Computed values

Ba2ZrTiO6 (P4/mmm) was studied in PBE, where its formation energy per atom equals -3.18 eV per atom. Within PBE, In2PAs (R3m) is found to have a formation energy per atom of -0.23 eV per atom.